Calculated properties

Calculations on oxygen diffusing interstitially in 4H-SiC (space group P6₃mc, No. 186) (path: the lowest for long-range travel within one plane, charge -2) with HSE06 (remark: unreliable, as a carrier is only weakly bound; not checked against measurements) yield a ∂Em/∂ε_biax in the (001) plane, tensile strain positive of -63 meV/%, a (∂Em/∂ε)_min over orientations, uniaxial stress along [100], tension positive of -117 meV/% and a max. dE_m/dε over orientations (uniaxial stress ∥ [100], tensile ε > 0) of 60 meV/%. Calculations on ruthenium diffusing interstitially in bixbyite In₂O₃ (path: the lowest for long-range travel, charge +2) with HSE06 (remark: a change of spin could lower the barrier; the supercell may bias an open shell's anisotropy; not checked against measurements) yield a biaxial strain sensitivity of the activation energy for migration, (001) plane, tension positive, signed minimum over orientations of -170 meV/%, a highest slope of migration energy vs. tensile biaxial strain in the (001) plane among hop orientations of -59 meV/%, a (∂Em/∂ε)_min over orientations, uniaxial stress along [110], tension positive of -96 meV/% and a max. dE_m/dε over orientations (uniaxial stress ∥ [110], tensile ε > 0) of 28 meV/%. Calculations on iron diffusing interstitially in β-Ga₂O₃ (space group C2/m, No. 12) (path: the lowest for long-range travel along one line, charge +3) with HSE06 (remark: a rival form or path lies close; the supercell may bias an open shell's anisotropy; not checked against measurements) yield a ∂Em/∂ε_biax in the (001) plane, tensile strain positive of -22 meV/% and a strain derivative of the migration barrier for uniaxial stress along [100] (tensile strain positive) of 11 meV/%. With r²SCAN, we obtain for chromium diffusing interstitially in alpha-quartz SiO₂ (space group P3₂21, No. 154) (path: the lowest for long-range travel along one line, charge +2) (remark: the supercell may bias an open shell's anisotropy; not checked against measurements) a ∂Em/∂ε_biax in the (001) plane, tensile strain positive of -23 meV/%, a (∂Em/∂ε)_min over orientations, uniaxial stress along [100], tension positive of -24 meV/% and a max. dE_m/dε over orientations (uniaxial stress ∥ [100], tensile ε > 0) of -1 meV/%.